## bulk GaSb (F-43m) in which C substitutes for 6.25% of the Sb (N_C = 1.1×10²¹ cm⁻³), neutral dopants in a periodic supercell, undoped r2SCAN+rVV10 lattice parameters
r2SCAN results
remark: not checked against measurements
calculated change in the band gap from the dopants' lattice strain alone: 0.366 eV

## germanium (space group Fd-3m) substitutionally doped with sulfur to 3.4×10²⁰ atoms/cm³ (0.781 atomic percent), neutral dopants arranged periodically, cell fixed to the undoped r2SCAN cell
r2SCAN results
remark: not checked against measurements
calculated change in the band gap from the dopants' lattice strain alone: -0.009 eV

## F-43m GaSb host with carbon incorporated at 3.12% of the antimony lattice positions (5.5×10²⁰ cm⁻³), neutral dopants in a periodic supercell, undoped r2SCAN+rVV10 lattice parameters
r2SCAN results
remark: not checked against measurements
calculated change in the band gap from the dopants' lattice strain alone: 0.185 eV

## silicon (space group Fd-3m) substitutionally doped with magnesium to 7.7×10²⁰ atoms/cm³ (1.56 atomic percent), neutral dopants arranged periodically, cell fixed to the undoped r2SCAN cell
r2SCAN results
remark: not checked against measurements
calculated change in the band gap from the dopants' lattice strain alone: 0.015 eV